cubic GaAs, point defect Mn_Ga, charge 0, spin 2, about C3v symmetry, nucleus: As with 4 Ga at 2.45 to 2.46 Å, 6.2 Å from the atom with the most spin, mean of 3 alike by r²SCAN on HSE06 geometries -> arsenic-75 quadrupolar coupling constant C_Q 6.15 MHz, local spin population from Voronoi analysis -0.020 electrons